DFT results

According to HISS, orthorhombic AgCu3Cs4 in Pmm2 (+1% biaxial strain parallel to (001)) has a volume of 43.8 Å^3/atom.

At the r²SCAN level, trigonal Ga2MoTa3C2 in P3m1 shows an electrical resistivity at 300 K of 26.7 μΩ-cm.

At the PET-OMat-S (machine-learned potential) level, orthorhombic NiPt5Si3 in Amm2 shows a lowest zone-centre optic mode frequency (negative when imaginary) of 45.39 cm⁻¹.

At the PBEsol level, Au2In3 in P-3m1 shows a DOS within ~0.2 eV of EF of 0.367 states/eV per atom, a Drude plasma energy ħω_p averaged over directions of 7.387 eV, a basal-plane Drude plasma energy ħω_p of 7.510 eV, a ħω_p,c of 7.134 eV, a (ρλ)_avg over directions of 10.91 10⁻¹⁶ Ω m² and a ρλ figure of merit for basal-plane transport of 10.59 10⁻¹⁶ Ω m².

At the r2SCAN+SOC level, tetragonal Sn2YCa in P4/mmm shows a volume of 27.2 Å^3/atom.

At the rVV10 level, In3GaSe3S in R3m (+1.5% shear strain between [1-100] and [0001]) (remark: without LO-TO splitting) shows a maximum zone-center phonon frequency (no LO-TO splitting) of 255 cm⁻¹.

According to PBEsol, orthorhombic GaIn5P6 in C222 has a me* of 0.06 m₀.

According to r²SCAN, triclinic ZrNa2Rb2S3Se in P1 has a lowest zone-centre optic mode frequency (negative when imaginary) of 42.07 cm⁻¹, a mean high-frequency relative permittivity of 2.957 and a static refractive index n(0) averaged over directions of 1.720.

According to r2SCAN+D4, orthorhombic ZnHgSSe in Pmm2 has a volume of 24.0 Å^3/atom.

According to r²SCAN, Hf2TiVN2 in Pm has a lattice parameter a of 4.953 Å, a unit cell dimension b of 3.074 Å, a length of lattice vector c of 5.236 Å, a crystallographic density Dx of 10.08 g/cm3, a ⟨dNN⟩ of 2.099 Å and an angle β between the conventional lattice vectors a and c of 91.40 degrees.

According to optB88-vdW, β-cristobalite SiO2 in I-42d (+2% [110] uniaxial strain, lateral dimensions fixed) has an E_strain of 0.927 meV per atom and a uniaxial stress σ (positive in tension) of 1.082 GPa.

At the PBEsol level, monoclinic Ta2SrS5O in Cm (uniaxial [001] strain of +1%) shows an E_strain of 0.204 meV per atom and a uniaxial stress σ (positive in tension) of 0.306 GPa.

At the MACE-MPA-0 (machine-learned potential) level, TaRuNiCu in Pmmm shows a formation energy of -0.21 eV atom⁻¹.

At the PBEsol level, La4Rh4PbSi3 in I4mm (on the lattice of Y4Rh4PbSi3) (remark: without LO-TO splitting) shows a maximum zone-center phonon frequency (no LO-TO splitting) of 363 cm⁻¹.

At the MS-PBEl level, monoclinic Bi4SOSe2Cl4 in Cm (uniaxial [001] strain of +4.5%) shows a calculated bandgap energy of 1.71 eV.

According to HISS, tetragonal AuZnSr2Ba2 in P-4m2 has a volume of 43.3 Å^3/atom.

At the GW (G0W0@r2SCAN) level, monoclinic InAlGaB2N5 in Cm (-1.6% biaxial strain parallel to (001)) shows a calculated Eg^dir of 3.333 eV.

At the PET-OMAD-S+D3(BJ) (machine-learned potential) level, rhombohedral Sn3S3Se2Te in R3 (remark: doubtful: it relaxed to a cell whose proportions differ from the given one's by over 8%; without LO-TO splitting) shows a maximum zone-center phonon frequency (no LO-TO splitting) of 286 cm⁻¹.

According to rVV10, trigonal PtSn2Hf2S10 in P-3m1 has a volume of 22.4 Å^3/atom.

At the HSE06 level, tetragonal SnHgK2Se4 in I-42m (+1.5% biaxial strain parallel to (001)) shows a calculated Eg^dir of 2.461 eV, an E_strain of 1.753 meV per atom and an average in-plane stress (tensile positive) of 0.611 GPa.

At the MACE-MPA-0 (machine-learned potential) level, tetragonal NaBZrO4 in I-4 shows a modulus of rigidity (Hill average) of 21.61 GPa, a modulus of elasticity (Hill average) of 56.22 GPa, an elastic stiffness c11 of 95.14 GPa, an elastic stiffness c12 of 20.45 GPa, an elastic stiffness c13 of 27.57 GPa and an elastic stiffness c33 of 82.73 GPa.

At the PBEsol level, NbSiAs in P4/nmm (remark: doubtful) shows a ħω_p,c of 1.865 eV and a ρλ figure of merit for c-axis transport of 62.83 10⁻¹⁶ Ω m².

According to PET-OMat-S+D3(BJ) (machine-learned potential), monoclinic Y2H2SeS3 in Pm (+1.5% [010] uniaxial strain, lateral dimensions fixed) (remark: without LO-TO splitting) has a maximum zone-center phonon frequency (no LO-TO splitting) of 2582 cm⁻¹.

According to PBEsol, monoclinic SnInI2Br in Cm (remark: doubtful) has a mean high-frequency relative permittivity of 7.861 and a static refractive index n(0) averaged over directions of 2.804.

According to r2SCAN+D3(BJ), 1T-PtS2 ((10-10) biaxial strain, ε∥ = +3%, ε⊥ = 0) has an E_strain of 14.19 meV per atom and an average in-plane stress (tensile positive) of 3.820 GPa.

At the rVV10 level, monoclinic TiZr3P2Te4 in Pm (in the Zr3TiP2Se4 lattice) (remark: without LO-TO splitting) shows a maximum zone-center phonon frequency (no LO-TO splitting) of 394 cm⁻¹.

At the HSE06 level, Cs2AgTaSe4 in Fddd (-1% uniaxial strain along [010]) shows a calculated bandgap energy of 2.96 eV.

At the r²SCAN level, Sn4Zn2S3Se3 in P3m1 shows a me* of 1.03 m₀.

According to PET-OMat-S (machine-learned potential), tetragonal InW2Si3 in P4mm has a compression modulus of 156 GPa.

At the r2SCAN+SOC level, orthorhombic Cu3HfSe2S2 in Cmm2 shows a volume of 22.1 Å^3/atom.

According to PBEsol, cubic AlCuCoTa in F-43m has a volume of 13.1 Å^3/atom.

At the PET-MAD-S 1.6 (machine-learned potential) level, orthorhombic SnHgCu2S2Te2 in Fmm2 shows a volume of 25.6 Å^3/atom.